At the vdW-DF-cx level, Al2TeS (P4/mmm) shows a calculated band-gap energy of 0.00 eV.

At the GW (G₀W₀@r2SCAN) level, CdB2GeO6 (R-3) shows a calculated largest gap near EF of 6.059 eV and a calculated highest occupied to lowest unoccupied eigenvalue gap of 6.059 eV.

At the HSE06 level, the (010) MoSi3C4 surface (Cm) (4.6 Å film) (remark: doubtful) shows an E_vac − E_CBM of 4.55 eV.

According to r²SCAN, cobalt at the indium position (Co_In) in zincblende InSb (1 in 16) (remark: doubtful) has an energy of substitution of 1.62 eV.

At the r2SCAN+SOC level, the (001) surface of ScPdP (Pnma) (11.2 Å film) (remark: doubtful: it includes the strain energy of another functional's geometry) shows a surface energy per unit area of 1.88 J/m^2.

At the PBEsol level, Mg2Sc4Sn3Si (magnesium scandium tin silicide) (Amm2) shows a density of states N(E) averaged over approximately EF ± 0.4 eV of 0.499 states/eV per atom and a mixing enthalpy with respect to P4/mbm MgSc2Sn2 and P4/mbm MgSc2Si2 of 20.49 meV atom⁻¹.

According to sX-LDA, Pb2Sn2SeTe2S (Pm) has an optical transition energy (median) of 1.858 eV.

At the PBEsol level, the (11-20) surface of TiSiC2 (R3m) (4.8 Å film) shows a vacuum work function of 4.21 eV.

According to HISS, the (010) surface plane of GdNbO4 (gadolinium niobium oxide) (C2/c) (16.5 Å film) has an E_vac − E_CBM of 3.16 eV.

According to HSE12s, the (10-10) surface of ZrCoC (P-62m) (15.4 Å film) has a density of states N(E) averaged over approximately EF ± 0.2 eV of 0.175 states/eV per atom, a spin polarization near the Fermi level of 44.85 % and a maximum local spin moment of 2.213 Bohr magnetons.

At the HSE06 level, a neutral oxygen vacancy defect (Vac_O) (site 1 of 6) in CdZn2O3 (cadmium zinc oxide) (Pm) (24-atom cell, from the pure elements) (remark: doubtful: it includes the strain energy of another functional's geometry) shows a formation energy E_f of 2.69 eV.

At the r2SCAN+SOC level, the (001) surface of Ti6AuGa5 (Immm) (11.8 Å film) shows a vacuum work function of 4.18 eV.